{"compound": "Ir thermal ALD on Ir(111) with Ir(CH₂CHCH₂)(CO)₃ as the precursor and HCOOH as the co-reactant", "system": "doses: 10 Pa for 2 s then 100 Pa for 10 s, with 5 s purges", "method": "a mean-field microkinetic model on rev-vdW-DF2 (worse than guessing on published processes)", "remark": "this model missed its lab check; the model has no sink for the precursor's carbon, so any that stays limits growth; by-products leave only because the model's crowding weakens their binding; unlimited, CVD-like growth from an endless supply of gas, with solid C favoured", "net Ir growth per cycle (100 °C) [atoms/nm²]": 2.7, "net Ir growth per cycle (300 °C) [atoms/nm²]": 13, "net Ir growth per cycle (400 °C) [atoms/nm²]": 1300}